MgSnSe2 (space group P4mm, No. 99) by LDA → formation enthalpy -0.6 eV atom⁻¹
ordered RuGe0.75Si0.25 (space group R3, No. 146), +2% biaxial strain in the (0001) plane by HSE06@PBE (remark: doubtful: the step to a band edge, which was taken from another method's bands, may not hold here) → computed direct band gap 0.289 eV
Li3Bi (space group P6_3/mmc, No. 194), +1.6% uniaxial strain along [11-20] by GW (G₀W₀@PBE) → computed direct band gap 1.430 eV
SnPbSi6 (space group P-42m, No. 111) by SevenNet-l3i5 (machine-learned potential) → bulk modulus 56 GPa
Sn2SiGeO8 (space group Immm) by rigid-ion Morse (force field) → lowest q = 0 optical phonon frequency ν_opt (minus sign if imaginary) -78.42 1/cm
ordered CsBaCl1.5Br1.5 (space group Pmm2, No. 25), on the lattice of Cs2Pb2Cl3Br3 by MS2 → computed direct band gap 4.936 eV
cubic Ag2O by PBEsol (remark: doubtful) → C11 86.45 GPa, C12 87.07 GPa, C44 -4.22 GPa
Al3PAs2 (space group I-4m2), +0.75% uniaxial strain along [100] by LDA → εs 11
YSc2InN4 (space group I-4m2), +1.5% biaxial strain in the (001) plane by PBEsol (remark: doubtful) → direction-averaged optical dielectric constant 10.47, mean long-wavelength refractive index 3.236
cubic CsO4Cl (space group F-43m), +1.2% biaxial strain in the (111) plane by PBE (remark: without LO-TO splitting) → top zone-centre optical mode 1017 1/cm
ordered Si0.5Ge0.25Sn0.25 (space group P-4m2, No. 115), -2% biaxial strain in the (001) plane by GFN1-xTB (tight binding) → lowest q = 0 optical phonon frequency ν_opt (minus sign if imaginary) 42.35 1/cm
ordered CdS0.5Se0.5 (space group P3m1, No. 156), at 1.5 GPa by GW (G₀W₀@PBEsol) → computed band gap 1.4 eV
Ge3C (space group P-4m2, No. 115) by MACE-MPA-0 (machine-learned potential) (remark: doubtful: it relaxed to a cell whose proportions differ from the given one's by over 8%) → lowest q = 0 optical phonon frequency ν_opt (minus sign if imaginary) 105.9 1/cm
B4P3N (space group P-43m, No. 215) by PBEsol → average electron effective mass 0.44 m_e
LaTe3, sheet, on the lattice of ThTe3 by r2SCAN → computed band gap 0.0 eV
Sn2Si2CGe3 (space group R3m, No. 160) by SCAN → DOS near EF (about ±0.2 eV) 0.172 states/eV per atom
ordered Hf0.5Zr0.5O2 (space group P-4m2, No. 115), +1.5% biaxial strain in the (001) plane by r2SCAN (remark: without LO-TO splitting) → top zone-centre optical mode 652 1/cm
GeBi4Te7 (space group P-3m1, No. 164) by LDA (VWN) → average electron effective mass 0.11 m_e [lab value: electron mass = 0.27 m_e (298 K, conductivity mass, strongly degenerate n-type, plasma-edge reflectivity)]
Sc2InN3 (space group I4/mmm, No. 139), -0.75% uniaxial strain along [110] by MACE-MPA-0+D3(BJ) (machine-learned potential) → mean atomic volume 12 Å³ per atom
Pb2GaVO6 (space group P4/mmm, No. 123), at 8 GPa by PBE → mean atomic volume 12 Å³ per atom
HfZr2SiO8 (space group Pm, No. 6) by PBEsol → average electron effective mass 0.70 m_e
NiCoAl2 (space group P4/mmm), on the lattice of RuCoAl2 by PBEsol → lowest q = 0 optical phonon frequency ν_opt (minus sign if imaginary) 167.8 1/cm
Mo3VSe8 (space group Pmm2, No. 25) by optB88-vdW → mean atomic volume 21 Å³ per atom
vacancy-ordered double perovskite Cs2HfI6, +1% biaxial strain in the (110) plane by PBE0@PBE → computed band gap 3.9 eV
ScGa2AlO6 (space group Cm, No. 8) by PBE → reciprocal of the direction-averaged inverse hole effective mass 2.977 m_e
SnZn3O4 (space group C2/m, No. 12) by B3LYP → computed direct band gap 2.561 eV
MgZnHgTe3 (space group Imm2, No. 44), +2% biaxial strain in the (001) plane by PBEsol → mean atomic volume 32 Å³ per atom
CdCuCoF6 (space group P-31c, No. 163) by r2SCAN → computed Eg sampled on the k-grid (possibly larger than the full-zone gap, set to 0 when less than 0.1 eV) 0.00 eV
GaPO4 (space group I-4) by r2SCAN → average electron effective mass 0.55 m_e
K2TaBiO6 (space group Pm, No. 6), on the lattice of K2TaNbO6 by PBEsol → DOS near EF (about ±0.2 eV) 0.115 states/eV per atom
fcc Fe (space group Fm-3m, No. 225) by PBE (remark: not the ground state) → DOS near EF (about ±0.2 eV) 1.571 states/eV per atom, average Fermi velocity 3.673 10⁵ m/s, spin polarization near the Fermi level 16.05 %, maximum local spin moment 1.072 Bohr magnetons, Hill shear modulus 141.0 GPa, VRH Young's modulus 346.1 GPa [lab value: ordered moment = 0.7 μB (fcc, for Fe, metastable fcc phase), Young's modulus = 120 GPa (austenite (fcc), 1185 K, dynamic technique); Fe (Im-3m): shear modulus = 81.6 GPa (293 K, soft)]
alpha-TiO (space group C2/m) by revPBE → DOS near EF (about ±0.2 eV) 0.386 states/eV per atom